DFT results

| Formula | Case | Method | Result |
|---|---|---|---|
| third intermediate in the aqueous cleavage of the Si-C bond of Si(OH)F2-CH2SiH3 (a cluster model of SiC or SiCO) by HF2⁻ | 3 further explicit waters, etchant at 1 mol/L, associative path; at this point: adduct | ωB97M-V/SMD//B3LYP-D4 | Wiberg bond order between the central Si and the leaving C 0.70; charge of the central Si in Knizia's intrinsic atomic orbital scheme 1.89 e; intrinsic atomic orbital (IAO) charge of the departing carbon -1.11 e |
| water-solvated Si(OH)3-CH2CH2SiH3 | before any attack on the bond shown by the dash | ωB97M-V/SMD//B3LYP-D4 | Wiberg bond order between the central Si and the leaving C 0.76; charge of the central Si in Knizia's intrinsic atomic orbital scheme 1.86 e; intrinsic atomic orbital (IAO) charge of the departing carbon -0.75 e; HOMO level -9.964 eV; LUMO energy (may be a diffuse state) 0.711 eV |
| first transition state in the aqueous cleavage of the Si-C bond of Si(OH)3-CH2SiH3 (a cluster model of SiC or SiCO) by HF | 2 further explicit waters, etchant at 1 mol/L, dissociative path; at this point: Si-C breaks and 2 H transfers | ωB97M-V/SMD//B3LYP-D4 | Wiberg bond order between the central Si and the leaving C 0.48; charge of the central Si in Knizia's intrinsic atomic orbital scheme 1.92 e; intrinsic atomic orbital (IAO) charge of the departing carbon -1.10 e |
| first transition state in the aqueous cleavage of the Si-C bond of SiF3-CH3 (a cluster model of a low-k organosilicate) by HF2⁻ | 1 further explicit water, etchant at 1 mol/L, associative path; at this point: Si-F forms and H transfer | ωB97M-V/SMD//B3LYP-D4 | Wiberg bond order between the central Si and the leaving C 0.84; charge of the central Si in Knizia's intrinsic atomic orbital scheme 1.99 e; intrinsic atomic orbital (IAO) charge of the departing carbon -0.95 e; Wiberg index of the developing Si···F bond 0.13 |
| second transition state in the aqueous cleavage of the Si-C bond of SiF-CH2 at a corner of the cage Si4(CH2)6, whose other corners bear H (a cluster model of SiC) by HF2⁻ | 3 further explicit waters, etchant at 1 mol/L, associative path; at this point: Si-C breaks and H transfer | ωB97M-V/SMD//B3LYP-D4 | Wiberg bond order between the central Si and the leaving C 0.28; charge of the central Si in Knizia's intrinsic atomic orbital scheme 1.73 e; intrinsic atomic orbital (IAO) charge of the departing carbon -1.16 e |
| the first transition state in the aqueous cleavage of the Si-C bond of SiF3-CH3 (a cluster model of a low-k organosilicate) by HF | 6 further explicit waters, etchant at 1 mol/L, associative path; at this point: Si-F forms and H transfer | ωB97M-V/SMD//B3LYP-D4 | Wiberg bond order between the central Si and the leaving C 0.84; charge of the central Si in Knizia's intrinsic atomic orbital scheme 1.99 e; intrinsic atomic orbital (IAO) charge of the departing carbon -0.95 e; Wiberg index of the developing Si···F bond 0.10 |
| third transition state in the aqueous cleavage of the Si-C bond of SiF3-CH3 (a cluster model of a low-k organosilicate) by HF2⁻ | 2 further explicit waters, etchant at 1 mol/L, associative path; at this point: Si-C breaks and H transfer | ωB97M-V/SMD//B3LYP-D4 | Wiberg bond order between the central Si and the leaving C 0.40; charge of the central Si in Knizia's intrinsic atomic orbital scheme 1.97 e; intrinsic atomic orbital (IAO) charge of the departing carbon -0.95 e |
| intermediate in the aqueous cleavage of the Si-C bond of Si(OH)3-C≡CH (a cluster model of a low-k film, as made or after a plasma) by water | 3 further explicit waters, in pure water, associative path; at this point: adduct | ωB97M-V/SMD//B3LYP-D4 | Wiberg bond order between the central Si and the leaving C 0.65; charge of the central Si in Knizia's intrinsic atomic orbital scheme 1.76 e; intrinsic atomic orbital (IAO) charge of the departing carbon -0.45 e |
| second intermediate in the aqueous cleavage of the Si-C bond of SiF3-CH3 (a cluster model of a low-k organosilicate) by HF2⁻ | 4 further explicit waters, etchant at 1 mol/L, associative path; at this point: adduct | ωB97M-V/SMD//B3LYP-D4 | Wiberg bond order between the central Si and the leaving C 0.70; charge of the central Si in Knizia's intrinsic atomic orbital scheme 1.90 e; intrinsic atomic orbital (IAO) charge of the departing carbon -0.93 e |
| water-solvated Si(CH2SiH3)2(OH)-CH2SiH3 | before any attack on the bond shown by the dash | ωB97M-V/SMD//B3LYP-D4 | Wiberg bond order between the central Si and the leaving C 0.80; charge of the central Si in Knizia's intrinsic atomic orbital scheme 1.58 e; intrinsic atomic orbital (IAO) charge of the departing carbon -1.10 e; HOMO level -10.087 eV; LUMO energy (may be a diffuse state) 0.950 eV |
| second transition state in the aqueous cleavage of the Si-C bond of Si(OH)3-CH2SiH3 (a cluster model of SiC or SiCO) by HF | no further explicit waters, etchant at 1 mol/L, associative path; at this point: Si-C breaks and H transfer | ωB97M-V/SMD//B3LYP-D4 | Wiberg bond order between the central Si and the leaving C 0.39; charge of the central Si in Knizia's intrinsic atomic orbital scheme 1.92 e; intrinsic atomic orbital (IAO) charge of the departing carbon -1.14 e |
| the intermediate in the aqueous cleavage of the Si-C bond of Si(OH)2-CH2 in the ring Si(OH)2CH2(SiH2CH2)2 (a cluster model of SiC or SiCO) by F⁻ | 3 further explicit waters, etchant at 1 mol/L, associative path; at this point: adduct | ωB97M-V/SMD//B3LYP-D4 | Wiberg bond order between the central Si and the leaving C 0.76; charge of the central Si in Knizia's intrinsic atomic orbital scheme 1.69 e; intrinsic atomic orbital (IAO) charge of the departing carbon -1.10 e; Wiberg bond index of the newly formed Si–F bond 0.37 |
| second transition state in the aqueous cleavage of the Si-C bond of Si(OH)F2-CH2SiH3 (a cluster model of SiC or SiCO) by acid hydrolysis with H3O⁺ | 3 further explicit waters, etchant at 1 mol/L, associative path; at this point: Si-C breaks and 3 H transfers | ωB97M-V/SMD//B3LYP-D4 | Wiberg bond order between the central Si and the leaving C 0.49; charge of the central Si in Knizia's intrinsic atomic orbital scheme 1.92 e; intrinsic atomic orbital (IAO) charge of the departing carbon -1.09 e |
| first transition state for Si-C bond cleavage by F⁻ in the SiCN cluster model Si(NH2)3-CH2SiH3 in water | 3 further explicit waters, etchant at 1 mol/L, associative path; at this point: Si-F forms | ωB97M-V/SMD//B3LYP-D4 | Wiberg bond order between the central Si and the leaving C 0.73; charge of the central Si in Knizia's intrinsic atomic orbital scheme 1.66 e; intrinsic atomic orbital (IAO) charge of the departing carbon -1.11 e; Wiberg index of the developing Si···F bond 0.18 |
| the intermediate in the aqueous cleavage of the Si-C bond of Si(OH)3-CH2OH (a cluster model of a low-k film, as made or after a plasma) by F⁻ | 3 further explicit waters, etchant at 1 mol/L, associative path; at this point: adduct | ωB97M-V/SMD//B3LYP-D4 | Wiberg bond order between the central Si and the leaving C 0.71; charge of the central Si in Knizia's intrinsic atomic orbital scheme 1.81 e; intrinsic atomic orbital (IAO) charge of the departing carbon -0.48 e; Wiberg bond index of the newly formed Si–F bond 0.44 |
| the first transition state in the aqueous cleavage of the Si-C bond of SiF3-CH2SiH3 (a cluster model of SiC or SiCO) by water | 3 further explicit waters, in pure water, associative path; at this point: Si-O forms | ωB97M-V/SMD//B3LYP-D4 | Wiberg bond order between the central Si and the leaving C 0.81; charge of the central Si in Knizia's intrinsic atomic orbital scheme 1.96 e; intrinsic atomic orbital (IAO) charge of the departing carbon -1.14 e; Wiberg index of the developing Si···O bond 0.22 |